First-principles data

We ran QSGW with the vertex on KNbSe2 (P63/mmc) and found that its bandgap E<sub>g</sub> (QSGW + vertex) is 1.36 eV and its E<sub>g</sub>^dir (QSGW + vertex) is 1.52 eV.
We ran QSGW with the vertex on ZnGaAsS (R3m) and found that its bandgap E<sub>g</sub> (QSGW + vertex) is 2.38 eV and its E<sub>g</sub>^dir (QSGW + vertex) is 2.38 eV.
When SiCH3 (P-3) is calculated with QSGW with the vertex, the bandgap E<sub>g</sub> (QSGW + vertex) is 2.92 eV and the E<sub>g</sub>^dir (QSGW + vertex) is 2.92 eV.